| formula | method | remark | result |
|---|---|---|---|
| CCCCC on Al/Rh-terminated RhAl(110) | RPBE//rev-vdW-DF2 | the same calculation in rev-vdW-DF2 missed its lab check | E_form using CH4 gas and H2 gas as references 11.28 eV |
| CH2C(C)CO adsorbed on Ru(10-15) | optB88-vdW//rev-vdW-DF2 | the same calculation in rev-vdW-DF2 missed its lab check | formation energy (gas-phase references: CH4, H2O, H2) 3.78 eV |